Calculated properties

When Na15Ge4 [I-43d] is calculated with r²SCAN (remark: the magnetic order is undecided), the largest local moment is 0.11 μ_B, the net magnetization is 0.02 T, the unsigned degree of spin polarisation at EF is 53 % and the ferromagnetic stabilization energy relative to the lowest competing magnetic order is 2 meV per magnetic atom.
We ran r²SCAN+rVV10 on MoNb15In16O48 [P1, #1] and found that its modulus of elasticity in shear is 22 GPa and its elastic modulus (E) is 54 GPa.
We ran r²SCAN on Hg2GeO4 [Pnma, #62] and found that its B0 is 51 GPa.
We ran r²SCAN+rVV10 on chalcopyrite CuTlTe2 and found that its modulus of elasticity in shear is 18 GPa and its elastic modulus (E) is 48 GPa.
We ran HSE06 on ZnK2SiTe4 [I-42m, #121] and found that its formation energy from the elements is -0.7 eV atom⁻¹.
We ran RPA on RPBE's orbitals, for r²SCAN's lowest face on GaNiSr2 [R3m, #160] and found that its RPA surface energy is 0.36 J m-2.
When monoclinic hafnium oxide(11-1) [P2_1/c, #14] is calculated with r²SCAN+rVV10, the surface energy is 1.5 J m-2.
We ran HSE06 on LiBC [P63/mmc] and found that its calculated minimum direct energy gap is 1.95 eV, its theoretical density is 2.19 g cm⁻³ and its E_hull (compound itself excluded from the hull) is -96 meV/atom.
We ran r²SCAN on Be2MoTa2(211) [P4/mbm, #127] and found that its vacuum work function is 4.5 eV.
We ran r²SCANh on Ga8HgMg15P8N32 [P1, #1] and found that its atomic volume is 11 Å³ per atom.
When InPdSr(112) [Pnma, #62] is calculated with r²SCAN+rVV10, the vacuum work function is 3.3 eV.
We ran r²SCAN+U on Nb8ScCo7Sr16O48(111) [Fm-3m, #225] (no spin) and found that its surface energy is 1.8 J m-2.
When GaTi2 [P6_3/mmc, #194] is calculated with r²SCAN, the modulus of elasticity in shear is 71 GPa and the elastic modulus (E) is 178 GPa.
We ran r²SCAN on TcSc2 [I4/mmm, #139] and found that its modulus of elasticity in shear is 13 GPa and its elastic modulus (E) is 38 GPa.
We ran a hydrogen-like model (on r²SCAN's band mass) on an interstitial P atom in Sn3GeO8 [Immm, #71] (remark: a hydrogen-like estimate) and found that its donor CTL below the CB minimum is 0.02 eV.
We ran PET-MAD on the (131) surface of Bi3SnS6 [Cmc21] and found that its non-dissociative H2 adsorption energy for structures optimised and evaluated with a machine-learning interatomic potential is -0.07 eV.
When BaAg12 [I4/mmm] is calculated with r²SCAN, the calculated bandgap is 0.0 eV.
When Ti2GeO6 [P-31m, #162] is calculated with r²SCAN+U+rVV10, the magnetization M is 0.0 μB per atom.
When SnPd3La4 [Pmm2, #25] is calculated with r²SCAN, the magnetization M is 0.0 μB per atom.
When full-Heusler TiCo2Ge is calculated with r²SCAN, the modulus of elasticity in shear is 99 GPa and the elastic modulus (E) is 255 GPa.
We ran r²SCAN, against HSE06's band edges on a Cu-on-Ga substitution in AlGa7P8 [F-43m, #216] and found that its trap depth of the deepest defect level, relative to the nearest band edge is 1.13 eV.
When A15 AuTa3(321) is calculated with r²SCAN, the vacuum work function is 4.0 eV.
We ran HSE06 on ZnCu2GeTeSe3 [P1, #1] and found that its calculated bandgap is 1.0 eV.
We ran r²SCAN on BeMo(021) [Cmcm, #63] and found that its vacuum work function is 4.7 eV.
When CsCl-type MgY is calculated with RPBE (remark: −2.11 eV on another face), the ΔE_CO* (RPBE) is -3.14 eV.
We ran r²SCAN+rVV10 on ZnMgSeS(11-20) [P3m1, #156] and found that its surface energy is 0.6 J m-2.
When Mg4As2S [I-42d, #122] is calculated with HSE06, the atomic volume is 19 Å³ per atom.
When ZrTiAs [I4/mmm] is calculated with r²SCAN, the calculated bandgap is 0.0 eV.
When Sc6Se2S3 [C2/m, #12] is calculated with r²SCAN, the modulus of elasticity in shear is 45 GPa and the elastic modulus (E) is 114 GPa.
When Co4NaO8(0001) [R-3m, #166] is calculated with r²SCAN, the surface energy is 0.3 J m-2.
When In2Mg2Te5 [P-3m1, #164] is calculated with r²SCAN, the B0 is 22 GPa.
When RhRe2 [Cmcm, #63] is calculated with r²SCAN+rVV10, the B0 is 375 GPa.